MnFe5Cd4 (P4/mmm) (fixed MnFe5Ga4 cell) was studied in DFT-PBEsol, where its near-Fermi-level density of states (DOS, window half-width ≈ 0.2 eV) equals 0.878 states/eV per atom, its spin polarisation near the Fermi level equals -20.23 %, its largest atomic spin magnetic moment equals 1.993 μ_B, its magnetocrystalline anisotropy energy (positive for an easy axis) equals 0.027 meV atom⁻¹, its magnetocrystalline anisotropy energy density (positive for an easy axis) equals 0.382 MJ/m³ and its mL (most magnetic element) equals 0.055 μ_B.
VZrPt2S8 (P3m1) (under 1.5 GPa) was studied in MVS, where its net magnetization equals 0.09 μB/atom.
Within BEEF-vdW, Cr2Ga2Se5 (P-3m1) is found to have a volume of 24.3 Å3/atom.
Within DFT-r2SCAN, Cd7S2Se2Te3 (R3m) is found to have an enthalpy of formation of -0.65 eV per atom.
Within DFT-HSE06, tetragonal CaTiO3 (I4/mcm) (-0.75% uniaxial strain along [110]) (remark: doubtful) is found to have a hole effective mass (harmonic mean over directions) of 1.787 m_e.
Within r2SCAN+D3(BJ), C8H18N2Te4 (C2/m) ((100) biaxial strain, ε = +1.5%) is found to have a CBM effective mass of 1.26 m_e.
Within DFT-r2SCAN, Bi2Sb2SeTe5 (Cm) (strained +4.5% in shear between [100] and [010]) is found to have a calculated electronic band gap of 0.33 eV.
Within AM05, La3B2C2N2 (C2/m) is found to have a near-Fermi-level density of states (DOS, window half-width ≈ 0.2 eV) of 0.225 states/eV per atom.
RbSrCl3 (P4/mbm) was studied in vdW-DF-cx (remark: doubtful), where its hole effective mass (harmonic mean over directions) equals 1.820 m_e.
Within DFT-HSE06, Mn3Pt2Fe3 (R-3m) (remark: not the ground state; doubtful: the run may have ended in a false, metastable or unconverged electronic or spin state) is found to have a net magnetization of 2.21 μB/atom.
Within MACE-MPA-0 (machine-learned potential), Fe3Co4Ga (P4/mmm) is found to have an elastic stiffness coefficient c44 of 147.4 GPa, a Voigt-Reuss-Hill Poisson ratio ν_VRH of 0.281, a longitudinal sound speed in the polycrystalline material of 6.439 km s⁻¹, a vt (polycrystal) of 3.557 km s⁻¹ and an elastic Debye temperature θD of 518.8 K.
Within AM05, Y3BiO6 (R-3) (remark: doubtful) is found to have a hole effective mass (harmonic mean over directions) of 2.239 m_e.